DFT results

Crystal  Symmetry  Theory  Result
monoclinic RaMn2O(PO4)2  C2, no. 5  r²SCAN+U  modulus of the Mn atomic spin moment with SO coupling 3.29 μ_B; net μ_spin (SOC) 8.00 μB per formula unit
orthorhombic Ni3RhIr2  Fddd, no. 70  r²SCAN  calculated energy gap 0.00 eV
rhombohedral ZrZnPN  R-3m, no. 166  r²SCAN shifted to the HSE06 gap  long-wavelength refractive index 3.33; high-frequency dielectric constant 11.1; n(589 nm) 3.81; birefringence Δn at long wavelengths 0.198; optical anisotropy Δn (589 nm) 0.264; threshold energy for direct absorption of 1 per micrometer 1.81 eV
tetragonal V3MoCr2  P4/mmm, no. 123  r²SCAN  partial DOS of V 3d states at E_F per eV and V atom 0.81; partial DOS of Mo 4d states at E_F per eV and Mo atom 0.53; partial DOS of Cr 3d states at E_F per eV and Cr atom 0.62
Ba2Ca2BiSbSe  I4mm  r²SCAN shifted to the HSE06 gap+SOC  calculated offset of the absorption onset above the band gap 0.08 eV; threshold energy for direct absorption of 10 per micrometer 1.67 eV; direct absorption coefficient at 589 nm 26 per μm; theoretical maximum power conversion efficiency of a 0.5 μm thick solar cell from direct absorption 17.8 %
monoclinic Cu8Zn2Al  C2/m, no. 12  r²SCAN  resistivity × MFP, worst axis 9.06 ×10⁻¹⁶ Ω m²
UV2O8  Pnma  r²SCAN  average electron effective mass 13.00 mₑ
NiAu6Zn  P4/mmm  r²SCAN  calculated energy gap 0.00 eV
monoclinic Mg5InAl  C2/c, no. 15  r²SCAN  resistivity × MFP, worst axis 15.7 ×10⁻¹⁶ Ω m²
monoclinic La3Ag2Ga4  C2/m, no. 12  r²SCAN  C11 114 GPa; C12 46.3 GPa; C13 36.8 GPa; C22 134 GPa; C23 44.5 GPa; C33 110 GPa
monoclinic MnPt8Cu2  C2/m, no. 12  r²SCAN  plasma energy 2.73 eV; r.m.s. Fermi speed 2.29 ×10⁵ m/s; product of resistivity and mean free path 17.7 ×10⁻¹⁶ Ω m²; minimum plasma frequency 2.48 eV; largest principal value of ω_p 2.88 eV; figure of merit ρλ along the optimal transport axis 14.7 ×10⁻¹⁶ Ω m²
monoclinic Ca3Ag4In7  C2/m, no. 12  r²SCAN  resistivity × MFP, worst axis 25.4 ×10⁻¹⁶ Ω m²
CaLa2Se3  Immm  r²SCAN+rVV10  distance between the nearest calcium and selenium atoms 2.94 angstrom; distance between the nearest lanthanum and selenium atoms 3.02 angstrom
RbGaSi3O8  P-1  r²SCAN  C45 7.4 GPa; C46 -0.8 GPa; C56 -1.9 GPa
rhombohedral InZr2(PO4)3  R-3c, no. 167  r²SCAN shifted to the HSE06 gap  long-wavelength refractive index 1.77; high-frequency dielectric constant 3.13; n(589 nm) 1.80; birefringence Δn at long wavelengths 0.031; optical anisotropy Δn (589 nm) 0.031; Abbe number V_d 33
rhombohedral Ba4CeS6  R-3c, no. 167  r²SCAN  r2SCAN band gap before spin-orbit correction 1.47 eV